First-principles data

| Crystal | Symmetry | Theory | Result |
|---|---|---|---|
| V2ZrRaO8 | P-3m1 | DFT (r2SCAN) | in-plane electron effective mass m*ab 1.0 mₑ; electron effective mass along [001] 3.5 mₑ |
| CuNa2H3 | Cmce | DFT (r2SCAN) | electron effective mass along [001] 0.54 mₑ; a-axis electron effective mass 0.63 mₑ; electron effective mass along [010] 2.2 mₑ |
| Ca2SiS4 | Fddd | DFT (r2SCAN) | electron effective mass along [010] 0.35 mₑ; electron effective mass along [001] 0.99 mₑ; a-axis electron effective mass 2.4 mₑ |
| 2H-TaLiS2 | - | DFT (r2SCAN) | in-plane electron effective mass m*ab 0.62 mₑ; electron effective mass along [001] 0.43 mₑ |
| Pu3MnBa4O12 | Fmm2 | DFT (r2SCAN) | electron effective mass along [010] 23 mₑ; a-axis electron effective mass 24 mₑ |
| CdYTlCl6 | P-31c | r²SCAN+rVV10 | in-plane electron effective mass m*ab 0.65 mₑ; electron effective mass along [001] 1.6 mₑ |
| CdTl2GeSe4 | I-42m | r²SCAN+rVV10 | in-plane electron effective mass m*ab 0.52 mₑ; electron effective mass along [001] 0.67 mₑ |
| UAg3Ba2S6 | C2/m | r²SCAN+rVV10 | electron effective mass along [010] 4.4 mₑ; electron effective mass at 5° from the normal to the ab plane 5.9 mₑ; electron effective mass me* at 5° from a 8.1 mₑ |
| In2AlVO6 | R3 | r²SCAN+U | in-plane electron effective mass m*ab 0.45 mₑ; electron effective mass along [001] 0.90 mₑ |
| C7H8N6O2S | P-1 | r²SCAN+rVV10 | electron effective mass me* at 6° from a 4.1 mₑ; electron effective mass at 15° from the normal to the ac plane 12 mₑ |
| PbRbClF2 | Cmcm | DFT (r2SCAN) | a-axis electron effective mass 0.89 mₑ; electron effective mass along [001] 1.3 mₑ; electron effective mass along [010] 1.8 mₑ |
| VCr4TlS8 | Cm | DFT (r2SCAN) | electron effective mass along [010] 12 mₑ; effective electron mass at 23° to the [101] direction 15 mₑ |
| ReP2O7 | P2_1 | DFT (r2SCAN) | effective electron mass at 4° to the [10−1] direction 3.8 mₑ; electron effective mass along [010] 4.2 mₑ; effective electron mass at 17° to the [101] direction 25 mₑ |
| NpSr2Rb3Te6 | C2/m | r²SCAN+rVV10 | a-axis electron effective mass 0.75 mₑ; electron effective mass along [010] 6.4 mₑ |
| AlSiTe | R-3m | r²SCAN+rVV10 | in-plane electron effective mass m*ab 0.66 mₑ; electron effective mass along [001] 0.78 mₑ |
| ScAg2TlF6 | R-3 | DFT (r2SCAN) | in-plane electron effective mass m*ab 0.89 mₑ; electron effective mass along [001] 0.99 mₑ |